carborundum [P6_3mc], C recoil, 4H polytype, PKA on one of the inequivalent sites, coordinated by 4 Si, 192-atom supercell at 0 K, recoil direction about 3° from [000-1] and 3° from the direction to a bonded neighbor, impact parameter 0.1 Å with the Si atom 1.9 Å ahead / r2SCAN molecular dynamics / max. KE of any other atom (E_PKA = 11.9 eV): 5.7 eV / max. KE of any other atom (E_PKA = 14.3 eV): 7.1 eV / max. KE of any other atom (E_PKA = 17.2 eV): 9.0 eV / max. KE of any other atom (E_PKA = 20.6 eV): 11.1 eV / max. KE of any other atom (E_PKA = 24.8 eV): 13.9 eV / max. KE of any other atom (E_PKA = 29.7 eV): 17.4 eV
monoclinic ZrO2 [P21/c], Se on O's site, charge +1, spin 1/2, on the O site with 3 Zr at a mean 2.09 Å, about C1 symmetry, nucleus: O with 3 Zr at 2.06 to 2.27 Å, 2.42 Å from the atom with the most spin / DD-PBE0 on HSE06 geometries (remark: this charge is never the stable one) / Fermi contact hyperfine coupling a_iso of ¹⁷O: -45.0 MHz / anisotropic ¹⁷O hyperfine coupling constant b (A∥ = a + 2b): -36.5 MHz / ¹⁷O quadrupolar coupling constant CQ: -2.18 MHz / ∫(ρ↑ − ρ↓) dV over the atom's Voronoi cell: 0.221 electrons
hexagonal boron nitride, magnesium substituting for boron, net magnetization 2 μB (q = +1), 1 μB (q = 0) / r2SCAN (remark: it has rearranged away from the named sites; such values missed their lab check) / lattice relaxation energy in charge state +1, starting from the relaxed structure of charge state 0: 0.52 eV / Huang–Rhys factor for lattice relaxation after the charge-state change 0 → +1, evaluated in charge state +1: 14 / 1D effective phonon energy ħΩ, charge +1, +1/0 CCD: 31 meV / lattice relaxation energy in charge state 0, starting from the relaxed structure of charge state +1: 0.48 eV / Huang–Rhys factor for lattice relaxation after the charge-state change +1 → 0, evaluated in charge state 0: 12 / 1D effective phonon energy ħΩ, charge 0, +1/0 CCD: 30 meV
cobalt interstitial in amorphous Y2O3, EF = Eg/2 above the VBM / PBEsol on r2SCAN geometries (remark: not checked against measurements; a learned potential made the glass) / most stable charge state: 1 e
HfO2 [Pca21], C on O's site next to N on O's site, charge +1, at a 4-fold site of O, C1 symmetry, atom: the defect's N, with 1 C and 4 Hf as neighbours / r2SCAN / largest eigenvalue of the on-site force-constant matrix (all other atoms held fixed): 45.9 eV/Å² / on-site IFC (intermediate axis, other atoms fixed): 19.2 eV/Å² / smallest eigenvalue of the on-site force-constant matrix with all other atoms held fixed: 6.67 eV/Å²
substitutional N on an O site near the amorphous HfO2/amorphous InGaZn4O7 interface, 4.0 Å deep in the a-InGaZn4O7 layer measured from interface 2, bonded to 1 Ga and 2 Zn / HISS (remark: one site in one model; the glass itself may hold the carrier; not converged with the cell's size; the same calculation in HSE06 missed its lab check) / Et − Ev (+2/0), a-InGaZn4O7: 2.51 eV / Et − Ev (0/-1), a-InGaZn4O7: 2.70 eV
iridium dioxide [P4_2/mnm], vacancy-mediated vanadium diffusion, Ir sublattice, paired with V_Ir, rich limits at the elemental references or the onset of spontaneous vacancy formation, other compounds not considered / optB86b-vdW on r2SCAN geometries (remark: the same calculation in r2SCAN missed its lab check; diffusion in real samples may be far faster) / activation energy of diffusion with equilibrium vacancies, Ir-rich: 6.92 eV / activation energy of diffusion with equilibrium vacancies, O-rich: 4.09 eV
adsorbed Pt(CH3)2(CO) on Pt(111) / rev-vdW-DF2 (remark: this method missed its lab check) / E_form using solid Pt and CH4, H2O and H2 gases as references: 2.41 eV
bare β-Ga2O3(010), band of the symmetric Si-C stretch of CH3 bonded to Si (one mode per cell) at the reacting site after the step SiMe3(NMe2) → SiMe3* + NMe2*, 1.4 nm² cell / PBEsol (remark: not checked against measurements; the product may have lower forms; rough, from few k-points) / infrared band strength per cell, summed over the two in-plane axes: 17 km/mol
amorphous InGaZnO4, In atom (bonded to 6 O; 3.89 Å from the defect) at an O vacancy holding one H (charge -1; as H on metal; the missing O was bonded to 2 In and 2 Zn; nearest metals Zn at 1.8 Å, Zn at 2.0 Å, In at 2.1 Å, In at 2.6 Å and Zn at 3.8 Å) / r2SCAN (remark: not checked against measurements; a learned potential made the glass; it may ionize in a larger cell; metals trap two of the electrons, and in HSE06 such forms are almost never as stable as charge +1; without the cell's charged background, about 0.2 eV higher per unit of positive charge; with the core hole its sign may differ) / initial-state chemical shift of the In 1s binding energy from its mean in the defect-free film: -0.20 eV / initial-state In 1s core-level binding energy shift relative to the same atom in the defect-free structure: 0.06 eV
aqueous-phase oxidation of Ge(SiH3)(OH)2-SiH3 (a model cluster for SiGe) with H2O2 at the Ge-Si bond, stepwise oxidation, etchant concentration 1 mol/L, no extra explicit H2O / LC-ωPBE-D3(BJ)/SMD//B3LYP-D4 (remark: this method missed its lab check) / ΔG_IM3 relative to the separated reactants, broken bond left unreplaced, 25 °C: 67.4 kJ mol⁻¹ / Gibbs energy of the fourth transition state relative to the separated reactants (Ge-O forms, O-O breaks and H transfer, 25 °C): 129.6 kJ/mol / ΔG of the product complex vs. separated reactants (25 °C): -440.4 kJ mol⁻¹
dimerized Ge(100)-(2×1) with one terminal Ge-H bond per dimer atom, etch step (*Ge)2(*GeH)Ge(OH) + H2O(g) + NH3(g) → (*Ge)2Ge(OH)2 + *GeH2 + NH3(g) (H2O breaking the Ge-Ge dimer bond, with NH3 as the proton's relay), cell area 1.28 nm² / r2SCAN+rVV10 (remark: not checked against measurements) / simultaneous adsorption energy of both reactant molecules (below zero when bound): -1.02 eV